Si vacancy close to the interface of a Si₀.₇₅Ge₀.₂₅ epilayer pseudomorphically strained to Si(001), interface 1, 2.1 Å into Si₀.₇₅Ge₀.₂₅, 4×Si coordination
functional: HSE06 hybrid DFT
remark: one site in one model; one charge is only metastable; a nearby site is lower; a lower state of another sort isn't counted; this method missed its lab check
vertical transition level relative to the valence band maximum of Si₀.₇₅Ge₀.₂₅, q = +1 → 0: 0.02 eV
Franck-Condon shift in the final state of the +1 → 0 charge transition: 0.23 eV
mass-weighted structural difference between the equilibrium geometries in charge states +1 and 0: 5.0 amu^½ Å

threefold-coordinated Ge atom bonded to three Si atoms near the interface of strain-relaxed Si₀.₇₅Ge₀.₂₅(001) with SiO₂, distance from interface 2 into the Si₀.₇₅Ge₀.₂₅: 0.6 Å
functional: HSE06 hybrid DFT
remark: one site in one model; one charge is only metastable; this method failed its lab check on Si and SiC
vertical transition level relative to the valence band maximum of Si₀.₇₅Ge₀.₂₅, q = +1 → 0: 0.56 eV
Franck-Condon shift in the final state of the +1 → 0 charge transition: 0.90 eV
mass-weighted structural difference between the equilibrium geometries in charge states +1 and 0: 8.0 amu^½ Å